Computed values

HSE06 on r2SCAN geometries run on underdense amorphous InGaZnO4 of density 5.24 g/cm³, In atom (bonded to 5 O; 3.94 Å from the defect) at interstitial H (charge +1; as a hydroxyl; nearest metals Ga at 2.4 Å, Zn at 2.4 Å, In at 3.1 Å, Ga at 3.3 Å and Ga at 3.3 Å) (remark: such values missed their lab check, which had only other elements; a learned potential made the glass) finished: C_Q (e²qQ/h) of ¹¹⁵In = 387 MHz